Computed values

compound  symmetry  case  theory  remark  result
hexagonal YCu₄Ga₆  P6̄m2  -  r2SCAN+SOC  -  E_form -0.2 eV atom⁻¹
monoclinic ordered Cd₀.₆Hg₀.₄Se₀.₄Te₀.₆  Cm  -  DFT-r2SCAN  -  E_form -0.5 eV atom⁻¹
hexagonal Sc₅Si₃  P6₃/mcm  Gd at the Sc position (8-fold site), 1/20 substitution  DFT-PBEsol  -  ΔE_sub 0.7 eV
rhombohedral MgLa₂MnO₆  R3̄  (112̄0) slab, slab thickness = 8.2 Å  DFT-HSE06  -  E_vac − E_CBM 3.8 eV
orthorhombic BeHg₃Se₂Te₂  Pmm2  neutral Hg-on-Te antisite defect (next to 4 Hg), 32-atom simulation cell  SCAN0  -  calculated largest spacing between adjacent energy levels near the Fermi level 1.592 eV; calculated occupied-unoccupied gap 1.592 eV
tetragonal Ru₂ZnAl₃  P4/mmm  -  DFT-r2SCAN  -  E_form -0.6 eV atom⁻¹
tetragonal CoPd₃Ni₄  I4/mmm  -  PBEsol+SOC  -  DOS near EF (about ±0.2 eV) 1.435 states/eV per atom; highest spin moment of any atom 1.934 μ_B; maximum absolute m_orb over all atomic sites 0.105 μ_B
orthorhombic TiWB₂  Pmc2₁  (010) slab, slab thickness = 13.4 Å  DFT-HSE06  -  vacuum work function 4.5 eV
HgMg2S2Te  P3m1  -  AK13  -  calculated band gap 1.7 eV
beta-arsenic(III) telluride  R3̄m  Ir at the Te position (6-fold site), 1/21 substitution  r2SCAN+D3(BJ)  doubtful: the k-mesh, or the interpolation on it, may be too coarse  lattice parameter c 28.69 angstrom; relative change in mean atomic volume -6.134 %
InAl2P3  C2/m  -  GFN1-xTB (tight binding)  -  mean atomic volume 24 Å³ per atom
monoclinic La₃Ru₂Sn₇  P2/m  Al at the Sn position (site 2 of 4), 1/14 substitution  DFT-HSE06  -  DOS near EF (about ±0.4 eV) 0.486 states/eV per atom